DFT results

| formula | space group | theory | result |
|---|---|---|---|
| Nb₂PtSe₂S₄ | C2/m, No. 12 | r2SCAN+rVV10 | N(EF) with SOC 0.16 per eV per atom |
| LaMgGa₂ | Pnma, No. 62 | r2SCAN | Fermi-level DOS projected onto La 5d orbitals (per eV per La atom) 0.81; Fermi-level DOS projected onto La 4f orbitals (per eV per La atom) 0.072; Fermi-level DOS projected onto Ga 4s orbitals (per eV per Ga atom) 0.020; Fermi-level DOS projected onto Ga 4p orbitals (per eV per Ga atom) 0.33 |
| C₂₂H₃₀O₄S₂Si₂ | P-1, No. 2 | r2SCAN+rVV10 | electric field gradient Vzz at Si 4.10 ×10²¹ V/m²; ηQ(Si) 0.13; electric field gradient Vzz at S -1.79 ×10²¹ V/m²; ηQ(S) 0.59; unsigned quadrupole coupling constant (QCC) of S 3.01 MHz; highest pure quadrupole resonance frequency of sulfur 1.59 MHz |
| BaAg₂MgV₂O₈ | P-3, No. 147 | r2SCAN | DOS effective mass md* of the conduction band 13 m₀; effective conduction band density of states (300 K) 1.2e+21 per cm³; energy separation between the two lowest conduction bands 0.00 eV; effective mass of holes 3.1 m₀; density-of-states mass md* for holes 14 m₀; effective density of states for holes at T = 300 K 1.3e+21 per cm³ |
| C₆H₉NO₇S | P-1, No. 2 | r2SCAN+rVV10 | electric field gradient Vzz at N -2.48 ×10²¹ V/m²; ηQ(N) 0.05; unsigned quadrupole coupling constant (QCC) of N 1.22 MHz; highest pure quadrupole resonance frequency of nitrogen 0.932 MHz; electric field gradient Vzz at S -1.66 ×10²¹ V/m²; ηQ(S) 0.41 |
| Ba2MgIn4Al3 | P-4m2 | r2SCAN | unscreened free-carrier plasma energy ħω_p 3.60 eV; lowest bare plasma energy over all polarisations 1.84 eV; lowest plasmon energy ħω_pl 11.04 eV; solar absorptance of an opaque sample 41 %; VLT (10 nm film) 17 %; spectral extent of optical hyperbolicity 0.00 eV |
| Mn₂InGaO₆ | R3, No. 146 | HSE06 | computed minimum direct energy gap 1.84 eV |
| Sc₂TaRh₉ | P4/mmm, No. 123 | r2SCAN | real permittivity ε′ at 633 nm -12; ε″(633 nm) 24 |
| ZnNi₂O₃(O₂) | C2/m, No. 12 | r2SCAN+U | stiffness matrix element C44 56.1 GPa; stiffness matrix element C55 14.5 GPa; stiffness matrix element C66 14.0 GPa; stiffness matrix element C15 -18.8 GPa; stiffness matrix element C25 -18.2 GPa; stiffness matrix element C35 -29.8 GPa |
| CaOs₂O₆ | P-31m, No. 162 | r2SCAN | DOS effective mass md* of the conduction band 3.3 m₀; effective conduction band density of states (300 K) 1.5e+20 per cm³; energy separation to the next conduction band of the same spin 0.03 eV; effective mass of holes 2.7 m₀; density-of-states mass md* for holes 6.2 m₀; effective density of states for holes at T = 300 K 3.9e+20 per cm³ |
| Zr₂CrCo₃ | R-3m, No. 166 | r2SCAN | local magnetic moment on Zr -0.41 Bohr magnetons; local magnetic moment on Cr 2.24 Bohr magnetons; local magnetic moment on Co 1.42 Bohr magnetons |
| CrTiBr₆ | C2/c, No. 15 | r2SCAN+U+rVV10 | computed minimum direct energy gap 1.32 eV |
| Sc₂HfAs₃ | I4/mmm, No. 139 | r2SCAN | stiffness matrix element C11 194 GPa; stiffness matrix element C12 88.6 GPa; stiffness matrix element C13 35.3 GPa; stiffness matrix element C33 247 GPa; stiffness matrix element C44 54.5 GPa; stiffness matrix element C66 104 GPa |
| C₁₁H₁₂N₂O₂ | P-1, No. 2 | r2SCAN+SOC | spin-splitting energy ΔE (VB) 0.00 meV; k-linear spin-splitting coefficient of the valence band 0.00 eV Å; conduction-band spin splitting 0.00 meV; SOC-induced spin-splitting parameter α (conduction band) 0.00 eV Å |
| La₃Zn₃Sn₂ | Cmcm, No. 63 | r2SCAN | E_f -0.61 eV atom⁻¹ |
| CaCu₅In | I-4m2, No. 119 | r2SCAN | Bader volume averaged over Ca sites 12.9 Å³; Bader volume averaged over Cu sites 15.6 Å³; Bader volume averaged over In sites 18.1 Å³ |